Simulation summary

| Compound | Symmetry | System | Functional | Remark | Result |
|---|---|---|---|---|---|
| the gas-phase ligand exchange Ir(acac)(CO)2 + Al(C2H5)3 → Ir(C2H5)(CO)2 + Al(C2H5)2(acac) | - | acac: acetylacetonate | transition-state theory with Eckart tunneling on PW6B95-D3(BJ)//ωB97X-D3(BJ) | not checked against measurements; overstated, as the saddle lies below the reactants | log10 k at 100 °C (high-pressure limit, k in cm³ molecule⁻¹ s⁻¹) -15.5; log10 k at 200 °C (high-pressure limit, k in cm³ molecule⁻¹ s⁻¹) -15.8; log10 k at 300 °C (high-pressure limit, k in cm³ molecule⁻¹ s⁻¹) -15.9; log10 k at 400 °C (high-pressure limit, k in cm³ molecule⁻¹ s⁻¹) -15.9 |
| Re | P63/mmc | vacancy-assisted Ru migration, occupying the Re lattice site, associated with a missing Re atom | DFT-r2SCAN | - | q_Bader(Ru) at the transition state -0.21 e; Ru magnetic moment at the saddle point 0.0 μ_B; transition-state relaxation volume -3.5 Å³; nearest ruthenium-rhenium distance at the transition state 2.54 angstrom |
| β-Si3N4 | P63/m | Sb-on-Si substitution (Sb_{Si}) | DD-RSH-CAM | - | nearest-neighbour Sb–N distance, charge state -3 2.09 angstrom; off-centre displacement of the Sb atom at charge -3 1.96 angstrom; nearest-neighbour Sb–N distance, charge state -5 2.16 angstrom; off-centre displacement of the Sb atom at charge -5 2.10 angstrom |
| gaseous Mo(CF3)Cl5 | - | - | PBE0-D3(BJ) | - | permanent electric dipole moment 0.86 D; ε_HOMO -8.43 eV; calculated HOMO/LUMO gap, ΔEH-L 2.95 eV; ZPE 55.8 kJ/mol; entropy at 298 K and standard pressure 480 J/(mol K); wavenumber of the strongest IR-active mode in the harmonic approximation 1007 1/cm |
| surface-adsorbed cyclo-CH2CH2CH2CH2CH on Si-terminated, (10-11)-oriented hexagonal MoSi2 | - | - | rev-vdW-DF2 | this method missed its lab check | formation energy referenced to gas-phase CH4 and H2 3.13 eV |
| (0001)-oriented α-Al2O3 with its surface hydroxylated to 15.3 bridging OH per nm² | - | Al atom (in CH4AlO; bonded to O and C, and to 2 O of the surface) of the adsorbed product of the step O-AlMe2* + H2O → O-AlMe(OH)* + CH4 (earlier: AlMe3 monomer binds at O-H and loses Me as CH4), surface coverage 0.73 nm⁻² | HSE06 ΔSCF on r²SCAN+rVV10 geometries | not checked against measurements; the product may have lower forms | Al 2p3/2 BE shift from Al bound to 3 C in gas-phase TMA -2.04 eV |
| Ru | P63/mmc | substitutional Rh dopant (Rh_{Ru}) | RPBE + defect scattering theory | - | Δρ0,avg/c in the dilute limit 0.502 μΩ cm per at.% |
| gaseous WF5(SMe) | - | - | PBE0-D3(BJ) | - | shortest W-F bond length (center to ligand) 1.831 angstrom; d_max(W-F), center to ligand 1.862 angstrom; coordination bond length W-S, central atom to ligand 2.328 angstrom; IAO net atomic charge on the central tungsten atom 2.21 e; q_Bader(W), central atom 3.27 e |
| the aqueous cleavage of the Si-O bond of Si(NH2)3-OSiH3 (a cluster model of silicon oxynitride) by H3PO4 | - | 3 further explicit waters, etchant at 1 mol/L, associative path | ωB97M-V/SMD//B3LYP-D4 | this method missed its lab check | electronic complexation energy (reactant complex minus separated reactants) -78.1 kJ/mol; ΔE_elec of TS1 (Si-O formation) vs. separated reactants -69.3 kJ/mol; electronic energy of adduct IM1 with respect to the separated reactants -108.3 kJ/mol; TS2 electronic energy (2 × H transfer, vs. free reactants) -67.5 kJ/mol; relative electronic energy of the second intermediate (adduct, separated reactants set to zero) -68.7 kJ/mol; ΔEel of the Si–O bond-breaking transition state TS3 vs. separated reactants -58.3 kJ/mol |
| In-Zn-O in the amorphous phase (In:Zn at. ratio 2:1) | - | In atom (neighbours O at 2.08, 2.14, 2.15, 2.16, 2.19 and 2.54 Å; nearest metal In at 3.07 Å; 5.44 Å from the defect) at an O vacancy (charge +1; the missing O was bonded to 4 In; nearest metals In at 2.0 Å, In at 2.3 Å, In at 2.4 Å, In at 2.8 Å and Zn at 3.7 Å) | LAK on r²SCAN geometries | a learned potential made the glass; the structure isn't a minimum in HSE06; it may ionize in a larger cell; this form is never the stable one in HSE06 | s contribution to the local spin moment in the PAW sphere 0.002 electrons; np↑ − np↓ within the atomic PAW sphere 0.001 electrons; d-orbital spin population in the atom's PAW sphere 0.001 electrons |
| dissociation of MoO(N(CH3)2)* into Mo(N(CH3)2)* and O* on the Mo(111) surface | - | - | rev-vdW-DF2 | this method missed its lab check | forward activation barrier from the adsorbed reactant 0.91 eV |
| gas-phase dissociative ionization e⁻ + CuCl(SMe2) → Cu(SMe2)⁺ + Cl + 2 e⁻ | - | - | CCSD(T)//ωB97X-D3(BJ) | not checked against measurements | thermodynamic threshold (T = 0 K) 10.69 eV |
| a-InGaZnO4 at a low density of 5.24 g/cm³ | - | O atom (bonded to 3 In and 1 Ga; 2.37 Å from the defect) at an O vacancy (charge +2; the missing O was bonded to 2 In and 1 Ga; nearest metals In at 2.4 Å, Ga at 2.5 Å, In at 2.6 Å, Ga at 3.2 Å and In at 3.4 Å) | LAK on r²SCAN geometries | such values missed their lab check; a learned potential made the glass | ¹⁷O quadrupolar coupling constant C_Q 0.79 MHz |
| NbRh3 | P63/mmc | r2SCAN-optimized geometry | DFT-HSE06 | - | ballistic conductance per unit area across the (0001) plane 0.799 ×10¹⁵ S/m²; ballistic conductance per unit area across the (10-10) plane 0.706 ×10¹⁵ S/m²; ballistic conductance per unit area across the (11-20) plane 0.702 ×10¹⁵ S/m²; ballistic conductance per unit area across the (10-11) plane 0.840 ×10¹⁵ S/m² |
| first intermediate in the aqueous cleavage of the Si-O bond of SiF3-OSi(OSiH3)3 (a cluster model of SiO2) by F⁻ | - | 3 further explicit waters, etchant at 1 mol/L, associative path; at this point: adduct | ωB97M-V/SMD//B3LYP-D4 | - | Wiberg bond index of the Si–O bond to the leaving group 0.68; IAO net charge q(Si) of the central atom 2.04 e; intrinsic atomic orbital (IAO) charge of the departing oxygen -1.02 e |
| AlH2(N(CH3)3)(a) → AlH(N(CH3)3)(a) + H(a) on IrAl (110) with Al/Ir termination | - | - | optB88-vdW//rev-vdW-DF2 | this method puts whole depositions too far uphill; a bond is so stretched that an adsorbate may be little more than its pieces | surface reaction energy ΔE, each adsorbate in its own cell -0.06 eV |